Calculated properties

We ran transition-state theory on optB88-vdW//r2SCAN+rVV10 on the reaction Ru(dmbd)(CO)3 → Ru(dmbd)(CO)2* + CO (Ru(dmbd)(CO)3 = tricarbonyl(2,3-dimethylbutadiene)ruthenium) on β-Si3N4(0001) with 6.0 OH/nm² and 6.0 NH/nm² (1.50 nm² slab cell, gas phase at 10 Pa) (remark: r2SCAN+rVV10 missed its lab check on sticking probabilities; the slab has a lower form; with estimated vibrations) and found that its Arrhenius activation energy of the reaction from the adsorbed state (250 °C) is 1.46 eV, its log10 of the rate constant of the reaction from the adsorbed state in s⁻¹ (250 °C) is -0.6, its log10 of the reverse rate constant in s⁻¹ (250 °C) is 11.0 and its log10 of the reaction probability per collision (250 °C) is -12.4. We ran r2SCAN + Landauer transport on the asymmetric 61.9° (1 -5 5)/(-7 -1 1) Σ17 CSL boundary in CoSi2 (CaF2 structure) decorated with O interstitials (number 11 of 77 candidate sites, most stable first, ranked by a machine-learned force field, solute areal density 0.99 nm⁻²) (remark: this method missed its lab check on pure metals' clean boundaries; may depend on the cell's size; may not be converged) and found that its specific resistance added to the clean boundary's is -0.020 fΩ m², its specific resistance is 2.95 fΩ m², its mean electron reflection probability (incident from the (1 -5 5) grain) is 70.3 %, its mean electron reflection probability (incident from the (-7 -1 1) grain) is 69.9 % and its Landauer conductance per area is 0.2380 ×10¹⁵ S/m². We ran RPBE//r2SCAN+rVV10 on the reaction AlCl3 → AlCl2* + Cl* (dissociative adsorption) on bare Ru(0001) (1.01 nm² cell) (remark: r2SCAN+rVV10 missed its lab check on barriers; a barrierless path may exist) and found that its activation barrier (from the adsorbed state) is 0.07 eV, its transition-state energy (relative to the separated reactants) is -1.03 eV and its reverse barrier is 0.21 eV. We ran hybrid DFT (HSE06) on an O dangling bond (backed by one Si) with Cl in place of the O near the interface of SiO2 on Si(001) (4.0 Å from interface 1 on the amorphous SiO2 side) (remark: one site in one model; shallow levels aren't counted) and found that its stable charge across the gap of Si is 0.00 e. When interstitial Li in α-quartz GeO2 in P3121 is calculated with DD-RSH-CAM (remark: a lower state may be missing; this method missed its lab check on levels), the emission width at 300 K (hole capture at charge 0) is 0.99 eV. When c-[C(CHCH2)CHCHCHCH]* + O* → c-[C(CHCH)CHCHCHCH]* + OH* on Ir(211) is calculated with harmonic transition-state theory on optB88-vdW//rev-vdW-DF2 (remark: the same calculation in rev-vdW-DF2 missed its lab check on barriers), the log10 of the forward rate constant in s⁻¹ (200 °C, per site at unit coverages) is -3.2, the log10 of the forward rate constant in s⁻¹ (300 °C, per site at unit coverages) is -0.4, the log10 of the forward rate constant in s⁻¹ (400 °C, per site at unit coverages) is 1.6 and the log10 of the backward rate constant in s⁻¹ (300 °C, per site at unit coverages) is 3.5. When the reaction Hf(Me2amd)2* + Cl* + H(Me2amd)(g) → Hf(Me2amd)3* + HCl(g) (Me2amd = N,N'-dimethylacetamidinate) at a top Hf atom (originally bonded to 4 O and 3 Cl) on chlorinated monoclinic HfO2(-111) surface at a Cl coverage of 9.2 nm⁻² (1.31 nm² surface cell) is calculated with RPBE//r2SCAN+rVV10 (remark: not checked against measurements; includes the strain of a crowded layer; may include a rearrangement of the surface), the reaction energy of the ligand's uptake is 0.35 eV. When an isolated Nb⁰–Sb⁰ atom pair (lowest-energy state found, with respect to the isolated atoms) is calculated with scalar-relativistic LDA (remark: not checked against measurements), the interaction energy (0.8 Å apart) is 596.3 eV, the interaction energy (0.9 Å apart) is 369.9 eV, the interaction energy (1 Å apart) is 239.3 eV, the interaction energy (1.1 Å apart) is 158.6 eV, the interaction energy (1.2 Å apart) is 106.0 eV and the interaction energy (1.3 Å apart) is 70.86 eV. When an isolated Mg⁰–Re⁰ atom pair (lowest-energy spin-unrestricted solution found) is calculated with scalar-relativistic r2SCAN, the net number of unpaired spins (1.2 Å apart) is 1, the net number of unpaired spins (1.3 Å apart) is 1, the net number of unpaired spins (1.4 Å apart) is 3, the net number of unpaired spins (1.5 Å apart) is 3, the net number of unpaired spins (1.6 Å apart) is 3 and the net number of unpaired spins (2.2 Å apart) is 5. When the reaction SiH2CH3* → SiH* + CH4(g) (elimination from an adsorbed fragment; the group's CH3 leaves with one of its own H atoms) at two bonded surface atoms (Si-SiH2CH3 and Si-H) on Si(110) with H termination away from the reaction site (1.25 nm² surface cell) is calculated with ωB97M-V//r2SCAN+rVV10 with a CCSD(T) cluster correction (remark: not checked against measurements), the reaction energy (to the separated products) is 2.04 eV, the reaction energy (to the adsorbed products, before desorption) is 1.86 eV and the desorption energy of the gaseous product is 0.17 eV. When interstitial H atom in the vicinity of the a-Al2O3/a-InGa3Zn2O8 interface (site in a-InGa3Zn2O8 at 5.5 Å from interface no. 2, bound to 1 O in the +1 state and to 2 Ga in the -1 state) is calculated with TASK (remark: one site in one model; the same calculation in HSE06 missed its lab check), the effective correlation energy U (charge 0) is -4.23 eV. When Br⁻ production by DEA to gas-phase PF2Br with PF2 as the neutral fragment is calculated with B2GP-PLYP-D3(BJ)//ωB97X-D3(BJ) (remark: not checked against measurements), the thermochemical threshold energy at 0 K is -0.35 eV. We ran r2SCAN+rVV10 on AlCl3 on the GaN(0001) surface with 3/4 ML NH2 and 1/4 ML NH3 on the top Ga atoms (non-dissociative adsorption, θ = 0.95 nm⁻²) (remark: not checked against measurements; the slab has an unscreened polarization field; counts from the monomer, though the vapour can be largely dimers) and found that its adsorption energy (negative if bound) is -1.91 eV. We ran r2SCAN+rVV10 on Gd substituting for Hf at the 180° domain wall on (100) in ferroelectric orthorhombic (Pca2_1) HfO2 (tetragonal mode preserved across the wall, polar layers in registry, charge state -1, defect at (0.5, 0, 0.5) in the nonpolar parent cell, one defect per 51 Å² of wall) and found that its shortest bond of Gd (at its best place at the wall) is 2.17 Å, its Bader charge of Gd (at its best place at the wall) is 2.20 e, its shortest bond of Gd (in its preferred domain) is 2.16 Å and its Bader charge of Gd (in its preferred domain) is 2.20 e. When a single Mo adatom at a close-packed step of W(110) is calculated with transition-state theory on RPBE with r2SCAN+rVV10's prefactor (remark: the same calculation in r2SCAN+rVV10 missed its lab check on barriers), the rate per path of hopping on the terrace (25 °C) is 0.037 s⁻¹, the rate per path of hopping on the terrace (100 °C) is 21 s⁻¹, the rate per path of hopping on the terrace (250 °C) is 29000 s⁻¹ and the rate per path of hopping on the terrace (400 °C) is 1.6e+06 s⁻¹. When polar o-ZrO2 with 9.38% of the cations replaced by Ba and 4.69% of the O sites left vacant as compensation (0 GPa, Zr29Ba3O61 quasirandom supercell, single configuration) is calculated with HSE06 on r2SCAN+rVV10 geometries (remark: not checked against measurements; the polar phase is strongly distorted), the computed band gap (counting any defect levels) is 5.21 eV.